{"compound": "ZnSnSbAs", "space_group": "R3m", "method": "r2SCAN+rVV10", "atomic volume [A^3/atom]": 28}
{"compound": "Ba2AlSbO6", "space_group": "Fm-3m", "system": "calculated at 300 K", "method": "r2SCAN meta-GGA", "frequency ω at which the normalized cumulative κ_L reaches 50% [cm-1]": 77, "frequency ω at which the normalized cumulative κ_L reaches 90% [cm-1]": 278}
{"compound": "Zr3GeO8", "space_group": "I-42m", "system": "calculated at 600 K", "method": "r2SCAN meta-GGA", "lattice thermal conductivity (k_L) [W/(m K)]": 2.6, "isotopically pure lattice thermal conductivity [W/(m K)]": 2.7, "lattice thermal conductivity at a grain size of 100 nm [W/(m K)]": 2.5, "lattice thermal diffusivity (D_lat) [mm²/s]": 0.77, "isochoric volumetric heat capacity [MJ/(m³ K)]": 3.45, "heat-capacity-weighted anharmonic phonon linewidth as a percentage of frequency": 4.9}
{"compound": "Li2PdO2", "space_group": "Immm", "system": "at 600 K", "method": "r2SCAN meta-GGA", "median heat-carrier MFP [nm]": 16, "median velocity of the phonons responsible for heat conduction [km s⁻¹]": 3.4, "median lifetime of heat-carrying phonons [ps]": 4.6}